Computed values

At the r²SCAN level, a Ga atom (bonded to 5 O; 3.47 Å from the defect) at an O vacancy holding one H (charge -1; as H on metal; the missing O was bonded to 1 In, 1 Ga and 2 Zn; nearest metals Zn at 1.3 Å, Ga at 1.9 Å, Zn at 1.9 Å, In at 2.6 Å and Ga at 3.2 Å) in a-InGaZnO4 model prepared by cooling at 3 K/ps (remark: such values missed their lab check; a learned potential made the glass; it may ionize in a larger cell; metals trap two of the electrons, and in HSE06 such forms are almost never as stable as charge +1) shows a ⁷¹Ga quadrupolar coupling constant C_Q of 11.9 MHz and an EFG tensor asymmetry of 0.76.